Computed values

At the PBEsol ΔSCF on r2SCAN+rVV10 geometries level, a surface O atom (bonded to Si, and to Al of the adsorbate; 0.3 Å below the adsorbate-free surface's top heavy atom) beside the adsorbed product of the step O-AlMe2* + N2H4 → O-AlMe(NHNH2)* + CH4 (earlier: AlMe3 monomer binds at O-H and loses Me as CH4) on (101)-oriented α-cristobalite SiO2 with a single-silanol surface concentration of 4.9 × 10¹⁴ cm⁻² (at a coverage of 0.61/nm²) (remark: its lab check passed, but had no case like this; the product may have lower forms) shows an O 1s binding energy (referenced to the vacuum level of the adsorbate-free surface, calibrated to one measured line) of 536.85 eV and an O 1s chemical shift referenced to the substrate's own O 1s line of -1.09 eV.

At the PBEsol ΔSCF on r2SCAN+rVV10 geometries level, a surface O atom (bonded to 2 Hf, and to Mo of the adsorbate; 0.1 Å below the adsorbate-free surface's top heavy atom; O-Hf 2.05 to 2.14 Å, O-adsorbate Mo 2.00 Å; one of 2 alike) beside the adsorbed product of the step O-H* + O-MoO2Cl* → (O)2MoO2* + HCl (earlier: MoO2Cl2 binds at O-H and loses Cl as HCl) on hydroxylated m-HfO2(001) slab with 7.6 bridge-bonded OH per nm² of surface (at a coverage of 0.95/nm²) (remark: its lab check passed, but had no case like this; the product may have lower forms) shows an O 1s binding energy (referenced to the vacuum level of the adsorbate-free surface, calibrated to one measured line) of 535.43 eV and an O 1s chemical shift referenced to the substrate's own O 1s line of 0.02 eV.